Computed values

Cd6HgSe3Te4 (Imm2), Sb substituting for Te (site 1 of 4), 1 in 8
functional: HSE
calculated occupied-unoccupied gap: 0.000 eV

InAsS (P2_1/m, monoclinic), Te_As center, 1 of 8 replaced
functional: HSE
calculated occupied-unoccupied gap: 0.000 eV